Calculated properties

tetragonal CoPtSi<sub>4</sub> [P4/mmm, tetragonal], pressure: 6 GPa / HISS+SOC / calculated energy band gap 0.0 eV
tetragonal Nb<sub>2</sub>W [I4/mmm, tetragonal] / DFT-r2SCAN / bulk elastic modulus 213 GPa
paramontroseite vanadium dioxide, -1.2% (010) biaxial strain / optB86b-vdW+SOC / magnetic moment 0.3 μB per atom
AlGa4N3O3 [Pmm2] / DFT-PBEsol / electron effective mass m* 0.26 m_0